Computed values

Hf₂GaSnB₂ (Imm2); r²SCAN; formation energy -0.7 eV/atom
TlInSb₂ (I4̄2d); r²SCAN+rVV10; formation energy 0.0 eV/atom
Th₂InSb (R3̄m); r²SCAN+rVV10; formation energy -0.6 eV/atom
LuIn₃O₆ (R32); r²SCAN; formation energy -2.3 eV/atom
Y₃SbSe₃ (I4₁32); r²SCAN+rVV10; formation energy -1.9 eV/atom
V17SiO45 (Cm); r²SCAN+U; formation energy -2.2 eV/atom
ScHSe (P6̄m2); GGA-PBEsol; formation energy -1.4 eV/atom
ZnMo₂O₇ (P2₁/c); r²SCAN; formation energy -2.0 eV/atom
SrAl3Si (P4/nmm); r²SCAN; formation energy -0.3 eV/atom
KNiIn4 (Cmcm); r²SCAN; formation energy -0.2 eV/atom
Ba3BeO4 (R-3c); SCAN; formation energy -2.9 eV/atom
GaAlGe₂TeSe (R3m); r²SCAN+rVV10; formation energy -0.4 eV/atom
Cu₂WTe₄ (I4̄2m); r²SCAN+rVV10; formation energy -0.1 eV/atom
GdZn₂RuN₁₆H₃₂Cl₈ (P2/m); r²SCAN+rVV10; formation energy -0.5 eV/atom
OsBeSi (Pnma); r²SCAN; formation energy -0.3 eV/atom
Y₁₆ZnSi₁₁ (P4̄); r²SCAN; formation energy -0.8 eV/atom
PbZrO3 (Pnma); r²SCAN; formation energy -2.7 eV/atom
Ba₂Zr₂Al₇As (P3̄m1); GGA-PBEsol; formation energy -0.4 eV/atom
W₂AlGeSi₂ (P4mm); r²SCAN; formation energy -0.2 eV/atom
Th2N (P-3m1); r²SCAN; formation energy -1.1 eV/atom
Y₁₁MnW₁₂O₄₈ (P2/m); r²SCAN+U; formation energy -2.8 eV/atom
Li₁₈(AsO₅)(AsO₄)₅ (P1); r²SCAN+rVV10; formation energy -2.0 eV/atom
TaW₁₀Mo₃As (P4/nmm); r²SCAN; formation energy 0.0 eV/atom
Hf₄ZnPb₂C₂ (R3m); r²SCAN; formation energy -0.5 eV/atom